DFT results

Task: estimate the WC result for monoclinic Ag3TeSe2SF (space group Cm) (remark: doubtful: it includes the strain energy of another functional's geometry).
Answer: excess enthalpy over a mechanical mixture of R3m Ag3TeS3F and R3m Ag3TeSe3F 0.819 meV atom⁻¹

Task: estimate the DFT (PBEsol) result for monoclinic Ag3TeSeS2F (space group Cm) (remark: doubtful: the cell and its end members may not have kept one structure).
Answer: excess enthalpy over a mechanical mixture of R3m Ag3TeS3F and R3m Ag3TeSe3F -4.655 meV atom⁻¹